DFT results

We ran LDA on a 2D sheet of Ni2Al2Se5 (P-3m1, No. 164) (2 layers) (remark: not the ground state; doubtful) and found that its density of states within about 0.2 eV of the Fermi energy is 0.396 states/eV per atom.
We ran GAM on Ni3CdO7 (R-3) (remark: doubtful) and found that its conduction-band effective mass is 1.76 m₀.